gallium phosphide (GaP), K_{i} by r2SCAN (remark: this charge state isn't settled) => closest potassium–phosphorus distance, charge state -1 2.68 Å